Computed values

BEEF-vdW predicts that MgHgGe2As4 [No. 82] has an average volume per atom of 26.5 Å3/atom.
DFT-HSE06 gives SrHfPt2 [No. 65] an average DOS within approximately ±0.4 eV of the Fermi level of 0.450 states/eV per atom.
DFT-PBEsol gives NaLiBe2As2 [P-3m1] a static dielectric constant κ of 15.7.
DFT-PBEsol gives NiAu3Al8 [No. 221] (remark: doubtful; without LO-TO splitting) an ω_max(Γ) of 319 cm-1.
DFT-r2SCAN predicts that TaNbW6 [No. 65] has an E_form of -0.07 eV per atom.
PET-OMat-S (machine-learned potential) predicts that Ca2MoCuN2 [No. 47] has an average volume per atom of 16.6 Å3/atom.
DFT-r2SCAN gives Zn2SSe [No. 115] (+1.6% isotropic strain within the (001) plane) an average volume per atom of 21.4 Å3/atom.
DFT-r2SCAN gives CaO3 [Aea2] an average volume per atom of 12.1 Å3/atom.
SCAN predicts that BeZnS2 [No. 115] has an average volume per atom of 16.7 Å3/atom.
DFT-r2SCAN gives Zn8S6SeTe [R3m] an E_form of -0.89 eV per atom.
PET-OMat-S (machine-learned potential) gives VRuCo2 [No. 123] (remark: without LO-TO splitting) an ω_max(Γ) of 241 cm-1.
DFT-PBEsol predicts that WSi3C4 [No. 38] (-1.5% isotropic strain within the (001) plane) (remark: without LO-TO splitting) has an ω_max(Γ) of 824 cm-1.
PET-MAD-S 1.6 (machine-learned potential) predicts that CdSn4Se5 [No. 87] has a minimum optical phonon frequency ω_min at the Γ point (imaginary modes negative) of -44.04 cm-1.
PET-MAD-S 1.6 (machine-learned potential) gives Na2LiAg3C6 [No. 155] (under uniaxial strain of +2.25% in the [11-20] direction) an average volume per atom of 20.0 Å3/atom.
HISS predicts that SrAg3Si2 [P6/mmm] has an average DOS within approximately ±0.2 eV of the Fermi level of 0.424 states/eV per atom.
SOGGA predicts that VTi3C2Si2 [No. 25] has an average volume per atom of 12.8 Å3/atom.
BEEF-vdW predicts that Mg2AgZn3 [No. 166] has an average volume per atom of 17.7 Å3/atom.
DFT-PBEsol predicts that InGa5Sb6 [No. 146] (+2% biaxial strain in (0001), no Poisson relaxation) (remark: without LO-TO splitting) has an ω_max(Γ) of 204 cm-1.
r2SCAN+D3(BJ) predicts that 2H-VSe2 has a net spin moment of 0.33 μB per atom.
DFT-r2SCAN gives Ta3ZrC4 [No. 47] an average DOS within approximately ±0.2 eV of the Fermi level of 0.309 states/eV per atom.
DFT-r2SCAN predicts that MoCu3Zn2 [No. 123] (remark: doubtful) has a phonon resistivity ρph perpendicular to c at T = 300 K of 9.283 micro-ohm cm, a 300 K lattice-scattering resistivity along c of 17.87 micro-ohm cm, a total EPC strength λ of 0.508 and a mean free path le of conduction electrons at 300 K of 9.652 nm.
DFT (LDA) gives Zr2Se3Te [No. 187] an average volume per atom of 24.5 Å3/atom.
DFT-r2SCAN predicts that TiPtSi [F-43m] has a lattice parameter along the a axis of 5.870 angstrom, a ρ of 8.899 g/cm^3, a mean nearest-neighbour distance of 2.542 angstrom, a minimum first-shell distance around Si of 2.542 angstrom and a first-shell Si bond distance (max.) of 2.542 angstrom.
Hartree-Fock gives CuZn2GaTe4 [No. 121] a theoretical direct band gap of 7.426 eV.
GFN1-xTB (tight binding) gives InAl4PAs4 [No. 160] (under uniaxial strain of -0.75% in the [0001] direction) an average volume per atom of 22.5 Å3/atom.
r2SCAN+SOC predicts that VMoSi3Ge [No. 8] (+3% isotropic strain within the (100) plane) has an average DOS within approximately ±0.2 eV of the Fermi level of 0.355 states/eV per atom, a strain energy Es of 29.27 meV atom⁻¹ and an average in-plane normal stress (+ tensile, − compressive) of 11.01 GPa.
MACE-MPA-0 (machine-learned potential) gives TaV2N3 [P63mc] (remark: doubtful: it relaxed to a cell whose proportions differ from the given one's by over 8%) a K0 of 202 GPa.
DFT-PBEsol predicts that CaAgSb [No. 186] has an elastic constant C44 of 37.83 GPa, a Poisson's ratio (Voigt–Reuss–Hill average) of 0.267, a polycrystalline longitudinal sound velocity of 4.045 km/s, a polycrystalline shear wave velocity of 2.282 km/s and a θD^el of 262.0 K.
DFT-r2SCAN predicts that Ti2PtLiIn2 [No. 187] (lattice parameters set to Ti2PtPdIn2 values) has a ρ0 × λ (∥ c) of 6.110 10⁻¹⁶ Ω m².
PET-OMAD-S (machine-learned potential) predicts that Zr6Zn4InSn [I4/mmm] has an E_form of -0.35 eV per atom.
DFT-r2SCAN gives BaCaSi4 [I-4m2] a ρ0 × λ (∥ c) of 39.82 10⁻¹⁶ Ω m².
DFT-r2SCAN gives NbCuNi6 [No. 65] (-1% isotropic strain within the (001) plane) a first-shell Nb bond distance (max.) of 2.576 angstrom and a perpendicular strain ε⊥ along the (001) normal of 0.947 %.